Computed values

## CoPtNi$_{6}$Si$_{8}$ (#6), at a pressure of 2.5 GPa
DFT (PBEsol) results
maximum distance from Pt to its first-shell neighbors: 2.762 Å
relative change in volume ΔV/V$_{0}$: -1.280 %

## IrPtO$_{4}$ (#47), -1.5% biaxial strain parallel to (001)
DFT (PBE) results
maximum distance from Pt to its first-shell neighbors: 2.018 Å
out-of-plane strain normal to (001): 0.873 %

## HfPtSi$_{2}$ (#26), -3.6% biaxial strain parallel to (010)
DFT (r2SCAN) results
maximum distance from Pt to its first-shell neighbors: 2.559 Å
out-of-plane strain normal to (010): 3.611 %

## ZrPtSe$_{4}$ (#13), +1% biaxial strain parallel to (100)
PBE+D3(BJ) results
maximum distance from Pt to its first-shell neighbors: 2.616 Å
out-of-plane strain normal to (100): -0.941 %

## PtNiAl$_{2}$ (#31)
DFT (PBEsol) results
maximum distance from Pt to its first-shell neighbors: 2.740 Å

## FeCoPtNi (#47), +0.8% biaxial strain parallel to (001)
DFT (PBE) results
maximum distance from Pt to its first-shell neighbors: 2.615 Å
out-of-plane strain normal to (001): -0.776 %

## Pt5Al3 (Pbam), -1.2% biaxial strain in the (001) plane
DFT (PBEsol) results
maximum distance from Pt to its first-shell neighbors: 3.177 Å
out-of-plane strain normal to (001): 1.397 %

## Pt3PdGeSi3 (Pm), -2.4% uniaxial strain along [010]
DFT (PBEsol) results
maximum distance from Pt to its first-shell neighbors: 2.998 Å
average transverse strain: 0.884 %

## PtNiGeSi (#6), +1.2% biaxial strain parallel to (001)
DFT (PBE) results
maximum distance from Pt to its first-shell neighbors: 2.991 Å
out-of-plane strain normal to (001): -1.301 %

## Pt$_{2}$AgZn (#47), -2% biaxial strain parallel to (100)
DFT (PBEsol) results
maximum distance from Pt to its first-shell neighbors: 2.957 Å
out-of-plane strain normal to (100): 2.198 %

## ordered PtGe$_{0.25}$Si$_{0.75}$ (#6), uniaxially strained by +0.5% along [010]
DFT (PBE) results
maximum distance from Pt to its first-shell neighbors: 3.036 Å
average transverse strain: -0.188 %

## PtNi$_{3}$GeSi$_{3}$ (#6), at a pressure of 3 GPa
DFT (PBEsol) results
maximum distance from Pt to its first-shell neighbors: 2.782 Å
relative change in volume ΔV/V$_{0}$: -1.619 %